DFT results

Task: estimate the r2SCAN meta-GGA result for an O atom (bonded to 2 In and 2 Zn; 3.91 Å from the defect) at interstitial H (charge +1; as a hydroxyl; nearest metals Zn at 2.2 Å, Zn at 2.4 Å, Zn at 2.5 Å, Ga at 2.5 Å and In at 2.7 Å) in amorphous 1:1:2 indium-gallium-zinc oxide (remark: not checked against measurements; a learned potential made the glass; without the cell's charged background, about 0.2 eV higher per unit of positive charge; with the core hole its sign may differ).
Answer: initial-state ΔBE(O 1s) vs. the O mean in the defect-free film 0.48 eV and O 1s binding energy shift in the initial-state approximation, relative to the same atom without the defect 0.80 eV

Task: estimate the r2SCAN meta-GGA result for an O atom (neighbours Zn at 1.95 Å (which has 4 O), Ga at 1.97 Å (4 O), Zn at 2.00 Å (4 O), Ga at 2.01 Å (4 O); 2.06 Å from the defect) at an O vacancy (charge +2; the missing O was bonded to 1 Ga and 2 Zn; nearest metals Ga at 1.8 Å, Zn at 2.1 Å, Zn at 2.2 Å, Ga at 3.2 Å and Zn at 3.5 Å) in amorphous GaZnO_x (Ga/Zn = 1/1) (remark: not checked against measurements; a learned potential made the glass; without the cell's charged background, about 0.2 eV higher per unit of positive charge; with the core hole its sign may differ).
Answer: initial-state ΔBE(O 1s) vs. the O mean in the defect-free film 1.45 eV and O 1s binding energy shift in the initial-state approximation, relative to the same atom without the defect 1.52 eV

Q: What does r2SCAN meta-GGA give for an O atom (bonded to 3 In and 1 Zn; 2.49 Å from the defect) at an O vacancy (charge +2; the missing O was bonded to 3 In and 1 Zn; nearest metals In at 2.2 Å, Zn at 2.3 Å, In at 2.4 Å, In at 2.6 Å and Ga at 3.1 Å) in glassy InGaZnO4 (remark: not checked against measurements; a learned potential made the glass; without the cell's charged background, about 0.2 eV higher per unit of positive charge; with the core hole its sign may differ)?
A: The initial-state ΔBE(O 1s) vs. the O mean in the defect-free film is 0.62 eV and the O 1s binding energy shift in the initial-state approximation, relative to the same atom without the defect is 0.50 eV.

Task: estimate the r2SCAN meta-GGA result for an O atom (bonded to 1 In and 2 Zn; 2.74 Å from the defect) at an O vacancy holding one H (charge -1; as H on metal; the missing O was bonded to 1 In and 2 Ga; nearest metals Ga at 1.5 Å, Ga at 1.7 Å, In at 2.7 Å, Zn at 3.1 Å and In at 3.5 Å) in amorphous In-Ga-Zn oxide (In:Ga:Zn = 1:3:2) (remark: not checked against measurements; a learned potential made the glass; metals trap two of the electrons, and in HSE06 such forms are almost never as stable as charge +1; without the cell's charged background, about 0.2 eV higher per unit of positive charge; with the core hole its sign may differ).
Answer: initial-state ΔBE(O 1s) vs. the O mean in the defect-free film -0.97 eV and O 1s binding energy shift in the initial-state approximation, relative to the same atom without the defect -0.36 eV

Task: estimate the r2SCAN meta-GGA result for an O atom (bonded to 3 In; to 4 In without the defect; 2.76 Å from the defect) at an O vacancy holding two H (charge +2; as one H on metal and a hydroxyl; the missing O was bonded to 2 In and 2 Zn; nearest metals Zn at 1.8 Å, Zn at 2.3 Å, In at 2.5 Å, In at 2.6 Å and Zn at 2.8 Å) in amorphous InZnO_x (In/Zn = 1/3) (remark: not checked against measurements; a learned potential made the glass; without the cell's charged background, about 0.2 eV higher per unit of positive charge; with the core hole its sign may differ).
Answer: initial-state ΔBE(O 1s) vs. the O mean in the defect-free film 0.18 eV and O 1s binding energy shift in the initial-state approximation, relative to the same atom without the defect 0.15 eV

Task: estimate the r2SCAN meta-GGA result for an O atom (bonded to 3 In; to 4 In without the defect; 2.05 Å from the defect) at an O vacancy (charge 0; the missing O was bonded to 4 In; nearest metals In at 1.8 Å, In at 2.2 Å, In at 2.3 Å, In at 2.4 Å and Ga at 3.6 Å) in amorphous In-Ga oxide (In:Ga = 3:1) (remark: not checked against measurements; a learned potential made the glass; with the core hole its sign may differ).
Answer: initial-state ΔBE(O 1s) vs. the O mean in the defect-free film -0.03 eV and O 1s binding energy shift in the initial-state approximation, relative to the same atom without the defect 0.27 eV

Task: estimate the r2SCAN meta-GGA result for an O atom (bonded to 2 In and 2 Zn; 2.91 Å from the defect) at an O vacancy (charge 0; the missing O was bonded to 1 In, 1 Ga and 1 Zn; nearest metals Ga at 1.6 Å, Zn at 1.7 Å, In at 2.3 Å, In at 3.0 Å and Zn at 3.1 Å) in amorphous 4:2:3 indium-gallium-zinc oxide (remark: not checked against measurements; a learned potential made the glass; with the core hole its sign may differ).
Answer: initial-state ΔBE(O 1s) vs. the O mean in the defect-free film -0.53 eV and O 1s binding energy shift in the initial-state approximation, relative to the same atom without the defect 0.03 eV

Task: estimate the PBEsol on HSE06 geometries result for the model's only O atom bonded to three In in the amorphous InGaZnO4 in a stack of amorphous SiO2 on amorphous InGaZnO4 (remark: atoms' shifts narrowly missed their lab check; one small model of the interface).
Answer: O 1s binding energy shift in the initial-state approximation, relative to the average binding energy in the interior of the amorphous InGaZnO4 0.09 eV